Simulation summary

* Pt on Ti's site in amorphous TiN, mean over sites: PBEsol on r2SCAN geometries (remark: not checked against measurements; a learned potential made the glass; some hops differ from the host atom's; sites were chosen for an easy hop of the host's atom) binding energy of the solute–V_Ti pair at neighbouring sites (positive = bound) -0.23 eV, activation energy of the vacancy hop relative to that of Ti itself (difference in barriers minus vacancy binding) -0.78 eV
* N + N system (two neutral atoms in free space), lowest electronic state found, relative to the separate atoms: scalar-relativistic LDA (remark: not checked against measurements) two-body interaction energy at 0.05 Å separation 10181.9 eV, two-body interaction energy at 0.07 Å separation 6522.4 eV, two-body interaction energy at 0.1 Å separation 3918.1 eV, two-body interaction energy at 0.125 Å separation 2764.3 eV, two-body interaction energy at 0.15 Å separation 2030.6 eV, two-body interaction energy at 0.2 Å separation 1189.1 eV
* hexafluorobutadiene adsorbed on bare amorphous InGaZnO4, coverage 0.86 per nm², intact: HSE06-D3//r2SCAN+rVV10 (remark: not checked against measurements; one small patch, and a learned potential made the glass; a bond of the surface opens) Ead (negative values indicate attraction to the surface) -3.04 eV
* amorphous mixed oxide of indium, gallium and zinc in the atomic proportions 1:3:6, O atom (bonded to 1 In, 1 Ga and 1 Zn; 2.76 Å from the defect) at an O vacancy holding one H (charge +1; as H on metal; the missing O was bonded to 1 In, 1 Ga and 2 Zn; nearest metals Ga at 1.9 Å, Zn at 2.0 Å, Zn at 2.4 Å, In at 2.8 Å and Zn at 3.6 Å): LAK on r2SCAN geometries (remark: such values missed their lab check; a learned potential made the glass) C_Q(¹⁷O) 4.13 MHz